Au12Ag3Zn (P4/mmm, tetragonal) / r²SCAN+SOC / DOS within ~0.4 eV of E_F 0.282 states/eV per atom
NbRhNi4 (F-43m, cubic), tantalum at the niobium position, 1 in 4 / mBEEF / DOS within ~0.4 eV of E_F 1.004 states/eV per atom